First-principles data

When the aqueous cleavage of the V-O bond of VO(OH)2-OVO(OH)2 (a cluster model of V2O5) by OH⁻ (3 further explicit waters, etchant at 1 mol/L, hydrolysis) is calculated with ωB97M-V/C-PCM//B3LYP-D4 (remark: this method missed its lab check; the change with temperature is unreliable; the metal has fewer neighbors than in many solids, so may react far more easily than its film; the metal may hold too few waters; ωB97M-V's barriers on metals are below measured ones; forms with a further bridge, which can be much lower, were left out), the decadic logarithm of the Eyring–Polanyi rate per bond in s⁻¹ at 80 °C with etchant at 1 mol dm⁻³ is 7.7.